Calculated properties

Q: What does HISS + transition-state theory with r²SCAN prefactors give for an interstitial N2 molecule in amorphous In-Ga oxide (In:Ga = 1:5) (mean over sites beside voids) (remark: a learned potential made the glass; not checked against measurements; a lower hop is often missed; one hop doesn't show how mobile it is)?
A: The log10(Γ/s⁻¹) for N₂ site-to-site hopping via the lowest barrier, q = 0, T = 100 °C is -15.8, the log10(Γ/s⁻¹) for N₂ site-to-site hopping via the lowest barrier, q = 0, T = 250 °C is -7.8 and the log10(Γ/s⁻¹) for N₂ site-to-site hopping via the lowest barrier, q = 0, T = 400 °C is -3.3.

Q: What does HSE06 + transition-state theory with r²SCAN prefactors give for an interstitial N2 molecule in amorphous In-Zn oxide (In:Zn = 1:3) (mean over sites beside voids) (remark: a learned potential made the glass; not checked against measurements; a lower hop is often missed; one hop doesn't show how mobile it is)?
A: The log10(Γ/s⁻¹) for N₂ site-to-site hopping via the lowest barrier, q = 0, T = 100 °C is -6.7, the log10(Γ/s⁻¹) for N₂ site-to-site hopping via the lowest barrier, q = 0, T = 250 °C is -1.1 and the log10(Γ/s⁻¹) for N₂ site-to-site hopping via the lowest barrier, q = 0, T = 400 °C is 2.1.

Q: What does DD-PBE0 + transition-state theory with r²SCAN prefactors give for interstitial fluorine in low-density amorphous InGaZnO₄ (4.75 g/cm³) (site average) (remark: a learned potential made the glass; not checked against measurements; a lower hop is often missed; one hop doesn't show how mobile it is; leaves out hops that are too fast for the theory, which lowers the mean)?
A: The log10 of the lowest-barrier F jump rate, s⁻¹, charge state -1, T = 100 °C is 0.1, the log10 of the lowest-barrier F jump rate, s⁻¹, charge state -1, T = 250 °C is 3.7 and the log10 of the lowest-barrier F jump rate, s⁻¹, charge state -1, T = 400 °C is 5.7.

Task: estimate the HSE06 (relaxed in HSE06) + transition-state theory with r²SCAN prefactors result for V_O in amorphous In-Zn-O (In:Zn = 5:1 at. ratio) (site average) (remark: a learned potential made the glass; not checked against measurements; leaves out hops that are too fast for the theory, which lowers the mean).
Answer: order of magnitude (log10) of the per-second rate of the vacancy's lowest-barrier move at 250 °C, charge state +2 7.4 and order of magnitude (log10) of the per-second rate of the vacancy's lowest-barrier move at 400 °C, charge state +2 8.6

Task: estimate the HISS + transition-state theory with r²SCAN prefactors result for molecular N₂ trapped interstitially in an amorphous In/Ga/Zn oxide, In:Ga:Zn = 1:3:2 (average over sites adjacent to voids) (remark: a learned potential made the glass; not checked against measurements; a lower hop is often missed; one hop doesn't show how mobile it is).
Answer: log10(Γ/s⁻¹) for N₂ site-to-site hopping via the lowest barrier, q = 0, T = 100 °C -14.7, log10(Γ/s⁻¹) for N₂ site-to-site hopping via the lowest barrier, q = 0, T = 250 °C -6.8 and log10(Γ/s⁻¹) for N₂ site-to-site hopping via the lowest barrier, q = 0, T = 400 °C -2.5

Q: What does DD-PBE0 + transition-state theory with r²SCAN prefactors give for H_O (one H on an O site) in amorphous In-Ga-Sn oxide with In:Ga:Sn = 1:1:1 (site average) (remark: a learned potential made the glass; not checked against measurements; in r2SCAN it would probably ionise first at some sites)?
A: The log10 k_hop(100 °C) in s⁻¹, minimum-Ea transfer of H from a metal cation to a lattice oxygen giving OH, charge state +1 is -2.8, the log10 k_hop(250 °C) in s⁻¹, minimum-Ea transfer of H from a metal cation to a lattice oxygen giving OH, charge state +1 is 1.6 and the log10 k_hop(400 °C) in s⁻¹, minimum-Ea transfer of H from a metal cation to a lattice oxygen giving OH, charge state +1 is 4.2.